W_2/TiN(111)-Ti (clean surface, Ti-terminated), lowest form found, unreacted with the surface; DFT-PBEsol (remark: the same calculation in r2SCAN+rVV10 missed its lab check; includes a change of the slab's own moment; the program warned about an electronic state; the slab's magnetism may be an artefact); energy per atom to break the cluster up completely into isolated adatoms on the surface: 0.88 eV; E_(N−1) + E$_1$ − E$_N$ (adsorbed clusters and isolated adatom): 1.75 eV; energy per atom above the bulk-metal reference: 1.99 eV; average binding energy per atom of the supported cluster, free-atom reference (positive = bound): 7.15 eV
amorphous Si$_3$N$_4$ with 4.3×10¹⁴ cm⁻² NH$_2$ and 4.3×10¹⁴ cm⁻² NH, reaction NH2* + Hacac → acac* + NH3 (Hacac = acetylacetone (enol)), 1.16 nm² cell, gas at 10 Pa; transition-state theory on HSE06-D3(BJ)//r²SCAN+rVV10 (remark: r2SCAN+rVV10 missed its lab check on sticking probabilities; a higher saddle may lie on the way; an upper limit; its edge-sharing tetrahedra may be unusually reactive; one patch of a glass that a learned potential made; the slab has a lower form); base-10 logarithm of the per-site net rate in s⁻¹ at 150 °C, assuming no competing reactions: -4.3; base-10 logarithm of the per-site net rate in s⁻¹ at 250 °C, assuming no competing reactions: -3.8; base-10 logarithm of the per-site net rate in s⁻¹ at 350 °C, assuming no competing reactions: -3.4; base-10 logarithm of the per-site net rate in s⁻¹ at 450 °C, assuming no competing reactions: -3.2
isolated slab with 3 metal-atom layers built from bulk ferroelectric Pca21 Hf$_{0.5}$Zr$_{0.5}$O$_2$ in the (111) orientation, polar axis c, Hf and Zr in alternate planes, with 4 H2O taken up on each face and 1 × (H⁺ taken off on the positive face and H⁺ added on the negative face) per 45 Å² cell; HSE06 on r²SCAN+rVV10 geometries (remark: not checked against measurements; some molecules are loosely bound and turn easily; sensitive to the arrangement of H); vacuum level step across the film (positive-polarization side minus negative-polarization side): 0.91 eV; ionization potential change ΔI compared with the bare slab (bulk valence band top to vacuum level, both faces averaged): -1.55 eV
S substituting for Al at the coincidence interface of Al-terminated θ-CuAl2(001) with TiN(001), one solute atom per 0.72 nm², matched at 1:4 surface cells, rotated by 0°, TiN strained by 0.3% and 0.3%; RPBE (remark: not checked against measurements; an idealized interface, with no sites tried inside the TiN; the solute relaxes over 1 Å off that site); solute segregation energy to the energetically preferred site from a substitutional site in bulk CuAl$_2$ (negative if bound): -0.34 eV
isolated slab with 8 metal-atom layers built from bulk ferroelectric Pca21 HfO$_2$ in the (101) orientation, polar axis c, bare; r²SCAN+rVV10 (remark: not checked against measurements; it may have no barrier to the lower form; only metastable); CN_eff (cation layer 7 from the polarization's positive face): 6.1; CN_eff (cation layer 8 from the polarization's positive face): 4.9
indium gallium oxide (amorphous, 1 In per 1 Ga), In atom (bonded to 5 O; 3.87 Å from the defect) at an O vacancy holding one H (charge -1; as H on metal; the missing O was bonded to 4 In; nearest metals In at 2.1 Å, In at 2.3 Å, In at 2.3 Å, In at 2.6 Å and Ga at 3.1 Å); DFT-r2SCAN (remark: such values missed their lab check, which had only other elements; a learned potential made the glass; it may ionize in a larger cell; metals trap two of the electrons, and in HSE06 such forms are almost never as stable as charge +1); ¹¹⁵In C_Q: -122 MHz; η$_Q$: 0.53
ZnGaInO$_4$ [#10], Si-Zn pair (Si$_{\mathrm{Ga}}$–Zn$_{\mathrm{Ga}}$), Ga and Zn ordered in rows, charge +1, spin 1/2, about C1 symmetry, nucleus: Ga with 5 O at 1.85 to 2.14 Å, 1.94 Å from the atom with the most spin; DD-PBE0 on HSE06 geometries; nuclear quadrupole coupling constant (NQCC) of gallium-69: 18.2 MHz; site spin magnetisation (Voronoi-cell integration): -0.010 electrons
monoclinic (P21/c) HfO2 with N on 3.12% of the anion sites and compensating vacancies on 1.56% of the O sites, stress-free, Hf32O61N2 cell; DFT-r2SCAN; average low-frequency dielectric constant at constant strain: 17.7; smallest eigenvalue of the static ε$_r$ tensor at zero strain change: 15.0; intermediate principal static dielectric constant (strain-clamped): 18.5; highest principal static k value at fixed strain: 19.5
bixbyite In2O3 [Ia-3], vacancy of In, charge 0, spin 1/2, on the In site with 6 O at a mean 2.19 Å, about C2 symmetry, nucleus: O with 1 O at 1.31 Å and 1 In at 2.47 Å, with the most spin, mean of 2 alike; r²SCAN on HSE06 geometries; site spin magnetisation (Voronoi-cell integration): 0.467 electrons
tetragonal (P42/nmc) HfO2 with N on 1.56% of the anion sites and F on 1.56% of the anion sites, stress-free, Hf32O62NF cell; r²SCAN+rVV10 (remark: not checked against measurements); Hill-averaged bulk modulus: 188 GPa; shear modulus (Voigt–Reuss–Hill average): 56 GPa
amorphous Ga-Zn oxide (Ga:Zn = 5:1), Ga atom (bonded to 5 O; 3.93 Å from the defect) at an O vacancy (charge +2; the missing O was bonded to 3 Ga and 1 Zn; nearest metals Ga at 1.9 Å, Zn at 2.4 Å, Ga at 2.4 Å, Ga at 2.5 Å and Ga at 3.2 Å); HSE06 on r²SCAN geometries (remark: such values missed their lab check; a learned potential made the glass); nuclear quadrupole coupling constant C_Q of ⁷¹Ga: -28.1 MHz
bare W(110), reaction MoCl5 → MoCl4* + Cl* at a full inhibitor layer of butylamine (bound by BuNH2 → C4H10N* + ½ H2; 6.1 per nm²), less one molecule per cell,, 1.48 nm² cell; r²SCAN+rVV10 (remark: not checked against measurements; other bonds change too; the inhibitors move aside, over an unknown barrier); ΔE$_{rxn}$ (separated reactants → adsorbed products): -3.89 eV